Computed values

At the r2SCAN+rVV10//rev-vdW-DF2 level, the reaction RuCp2* + O* → Ru(cyclo[CCHCHCHCH])(Cp)* + OH* on Ru(0001) precovered with 10.1 O per nm² (1.59 nm² cell) (remark: the same calculation in rev-vdW-DF2 missed its lab check on clean surfaces' barriers; includes a transfer of charge that depends on the cell, and is probably overstated) shows an activation barrier with respect to the separately adsorbed reactants of 1.10 eV.
At the RPBE//rev-vdW-DF2 level, the reaction MoOCl₄* + H* → MoOCl₃* + HCl* on Mo(110) precovered with 10.7 H per nm² (1.12 nm² cell) (remark: an adsorbed state may be short-lived; it may split as it lands; the layer rearranges into a higher form than its reference, and a lower one may exist; only an estimate, as no saddle converged) shows an activation barrier with respect to the separately adsorbed reactants of 1.81 eV.
According to r2SCAN+rVV10//rev-vdW-DF2, the reaction IrCp(CO)2* + O* → IrCp(CO)* + CO2* on Ir(111) (remark: the same calculation in rev-vdW-DF2 missed its lab check; only an estimate, as no saddle converged) has an activation barrier with respect to the separately adsorbed reactants of 0.86 eV.